DFT results

Within HSE06, the complex formed by a calcium-for-lanthanum substitution and a hydrogen interstitial (Ca_{La}–H_{i}) in rhombohedral LaAlO3 is found to have a binding energy (positive if they attract) (Fermi level at the valence band's top) of 0.24 eV, a binding energy (positive if they attract) (Fermi level at mid-gap) of 0.46 eV and a binding energy (positive if they attract) (Fermi level at the conduction band's bottom) of -0.08 eV.
Within HSE06, the complex formed by a barium-for-hafnium substitution and a carbon-for-oxygen substitution (Ba_{Hf}–C_{O}) in monoclinic HfO2 is found to have a binding energy (positive if they attract) (Ba_Hf(-2) + C_O(+4) → Ba_Hf–C_O(+2)) of 3.64 eV and a binding energy (positive if they attract) (Ba_Hf(-2) + C_O(-2) → Ba_Hf–C_O(-4)) of -1.74 eV.
The complex formed by a niobium-for-molybdenum substitution and a hydrogen interstitial (Nb_{Mo}–H_{i}) in 2H-MoS2 (P63/mmc, No. 194) was studied in HSE06, where its binding energy (positive if they attract) (Fermi level at the valence band's top) equals 0.51 eV, its binding energy (positive if they attract) (Fermi level at mid-gap) equals 0.51 eV and its binding energy (positive if they attract) (Fermi level at the conduction band's bottom) equals -0.10 eV.
The complex formed by a nitrogen-for-oxygen substitution and an oxygen vacancy (N_{O}–V_{O}) in alpha-quartz SiO2 was studied in HSE06, where its binding energy (positive if they attract) (N_O(-1) + v_O(0) → N_O–v_O(-1)) equals 0.15 eV.
Within r²SCAN, Li on Be's site next to Li on Be's site in wurtzite BeO (P63mc) is found to have a binding energy (positive if they attract) (Li_Be(0) + Li_Be(0) → Li_Be–Li_Be(0)) of 0.29 eV.
Ca on Zr's site next to N on O's site in monoclinic ZrO2 (P21/c) was studied in HSE06, where its binding energy (positive if they attract) (Fermi level at mid-gap) equals -0.64 eV and its binding energy (positive if they attract) (Fermi level at the conduction band's bottom) equals -0.64 eV.
Within HSE06, the complex formed by substitutional arsenic and substitutional arsenic (As_{C}–As_{C}) in C (Fd-3m, No. 227) (remark: As_C–As_C(-2) is lower with its parts further apart) is found to have a binding energy (positive if they attract) (Fermi level at the conduction band's bottom) of 1.16 eV.
An oxygen divacancy (V_{O}–V_{O}) in β-Ga2O3 (C2/m, No. 12) was studied in r²SCAN, where its binding energy (positive if they attract) (v_O(0) + v_O(+2) → v_O–v_O(+2)) equals 0.55 eV and its binding energy (positive if they attract) (v_O(0) + v_O(0) → v_O–v_O(0)) equals 0.14 eV.
Within HSE06, F on O's site next to P on Ge's site in α-quartz GeO2 (P3121) (remark: F_O–P_Ge(0) has rearranged away from the named sites; the host may rearrange around P_Ge(-1)) is found to have a binding energy (positive if they attract) (Fermi level at the conduction band's bottom) of 0.14 eV.
The complex formed by substitutional bismuth and substitutional platinum (Bi_{Si}–Pt_{Si}) in Si was studied in HSE06, where its binding energy (positive if they attract) (Fermi level at the conduction band's bottom) equals 0.70 eV.
The complex formed by a chlorine-for-sulfur substitution and a rhenium-for-tungsten substitution (Cl_{S}–Re_{W}) in 2H-WS2 (P63/mmc, No. 194) was studied in HSE06 (remark: the donor level of Re_W is probably too deep), where its binding energy (positive if they attract) (Fermi level at mid-gap) equals 0.41 eV.
Within HSE06, the complex formed by substitutional aluminum and substitutional indium (Al_{Ge}–In_{Ge}) in Ge is found to have a binding energy (positive if they attract) (Al_Ge(-1) + In_Ge(-1) + 2 h⁺ → Al_Ge–In_Ge(0)) of -0.19 eV, a binding energy (positive if they attract) (Al_Ge(-1) + In_Ge(-1) + h⁺ → Al_Ge–In_Ge(-1)) of -0.30 eV and a binding energy (positive if they attract) (Al_Ge(-1) + In_Ge(-1) → Al_Ge–In_Ge(-2)) of -0.71 eV.